Simulation summary

r2SCAN+rVV10 and r2SCAN predicts that ordered W0.5Mo0.5Te1.5Se0.5 (P-6m2, #187) (remark: signs depend on the cell's orientation) has a piezoelectric stress coefficient (e22) of 0.12 C/m². r2SCAN+rVV10 gives 4H-SnS2 (P6_3mc, #186) a mean phonon frequency (Sn) of 138 cm-1 and a mean phonon frequency (S) of 250 cm-1. r2SCAN gives YSn2 (Cmcm) a percent change of axes for 1 percent of volume (a) of 0.25, a percent change of axes for 1 percent of volume (b) of 0.53 and a percent change of axes for 1 percent of volume (c) of 0.22. r2SCAN+rVV10 and r2SCAN predicts that GaLaSe2 (Pm, #6) (remark: signs depend on the cell's orientation) has a piezoelectric strain coefficient (d31) of -2.4 pC/N, a piezoelectric strain coefficient (d32) of -1.4 pC/N, a piezoelectric strain coefficient (d33) of 3.8 pC/N and a piezoelectric strain coefficient (d35) of -0.6 pC/N. r2SCAN gives Ni3P (I-4, #82) (600 K) (remark: metallic, and in good metals electrons carry most of the heat; the lattice part leaves out scattering by electrons, so may be too high) a lattice thermal conductivity (a) of 1.7 W/(m K), a lattice thermal conductivity (b) of 1.7 W/(m K) and a lattice thermal conductivity (c) of 1.6 W/(m K). r2SCAN and HSE06 predicts that Mg2Cr3TiS8 (R-3m) has a highest polar longitudinal frequency of 415 cm-1. r2SCAN gives TaTi3C4 (Pm-3m, #221) a mean linear thermal expansion at 300 K of 5.6 ppm/K, a mean linear thermal expansion from 300 to 1000 K of 7.0 ppm/K, a fully quasi harmonic thermal expansion at 300 K of 5.7 ppm/K, a mean Gruneisen parameter at 300 K of 1.67, a thermal pressure at 300 K of 4.7 MPa/K and a zero point swelling of 0.67 % of volume. r2SCAN gives CaAl2O4 (P21/c) (at 600 K) a lattice thermal conductivity within one 100 nm grain (a) of 1.7 W/(m K), a lattice thermal conductivity within one 100 nm grain (b) of 1.9 W/(m K) and a lattice thermal conductivity within one 100 nm grain (c) of 2.0 W/(m K).